Computed values

Mn-Pt-Cu compound MnPt2Cu6 (space group C2/m), (100) surface plane, 5.3 Å film / DFT-PBEsol (remark: not the ground state) / net moment: 0.5 μB/atom
SrMnIrP2 (space group I-4m2), (100) surface, 7.9 Å film / DFT-PBEsol / net moment: 0.4 μB/atom